Computed values

[a mean-field microkinetic model on r2SCAN+rVV10//rev-vdW-DF2 (worse than guessing on published processes)] thermal ALD recipe for Rh on Rh(111) (Rh(Me-amd)(CO)2 pulse, purge, H2 pulse, purge), doses: 10 Pa for 2 s then 100 Pa for 10 s, with 5 s purges, Me-amd: N,N'-dimethylacetamidinate (remark: this model missed its lab check; the model has no sink for the precursor's carbon, so any that stays limits growth; the slab's lower magnetic state isn't used; unlimited, CVD-like growth from an endless supply of gas, with solid C favoured): net Rh loading per cycle at T = 400 °C = 12 atoms/nm²
[a mean-field microkinetic model on rev-vdW-DF2 (worse than guessing on published processes)] RhF6/purge/SiCl4/purge/H2/purge sequence for thermal RhSi ALD on MnP-structured RhSi(011) with Si termination (cell axes b < a < c), doses: 10 Pa for 2 s then 100 Pa for 10 s then 100 Pa for 10 s, with 5 s purges (remark: this model missed its lab check; saturation is unsure, as dense layers rebuild the surface; self-limited growth, off the film's composition; not yet steady): net Rh loading per cycle at T = 100 °C = 0.56 atoms/nm², net Si loading per cycle at T = 100 °C = 0.00 atoms/nm²